When the insertion reaction NbCl$_5$ + SiHCl → Nb(SiHCl$_2$)Cl$_4$ in the gas phase is calculated with ωB97X-D3(BJ), the d(Nb-Cl) for the reacting bond of reactant 1 is 2.30 Å, the MBO of the reacting Nb–Cl bond in reactant 1 is 1.13 and the q$_{Hirshfeld}$(Nb) in the first reactant is 0.74 e.